Simulation summary

- Cu2ZnSi0.25Ge0.75Te4 [I-42m], random alloy: HSE06 hybrid DFT theoretical electronic band gap E$_{g}$ with SOC included 0.37 eV, theoretical direct gap E$_{g}$^dir 0.65 eV, theoretical E$_{g}$ bowing factor 0.22 eV
- Bi2O1.875S1.125 [P21/c], random alloy: HSE06 hybrid DFT (remark: The cell didn't keep the structure that is given, since its atoms moved up to 2.2 Å from their sites, so its values are those of a distorted form) theoretical electronic band gap E$_{g}$ with SOC included 2.06 eV